Computed values

| compound | symmetry | theory | result |
|---|---|---|---|
| Zn4Pb3Se3Te4 | R3m | PBEsol | mean atomic volume 30.9 Å³ per atom |
| MnFePtNi₉ | #99 | r2SCAN | calculated energy band gap 0.00 eV |